First-principles data

[r2SCAN+rVV10] BaSr2Ag3O6 [C2/m, #12] (remark: doubtful: it includes the strain energy of another functional's geometry): mixing enthalpy with respect to P4/mmm SrAgO2 and P4/mmm BaAgO2 = 7.325 meV atom⁻¹